Computed values

r2SCAN meta-GGA predicts that the terbium iridium germanide Tb₃Ir₄Ge₁₃ (Pm3̄n, No. 223) (remark: 4f levels left out) has a theoretical band gap including spin-orbit coupling of 0.00 eV.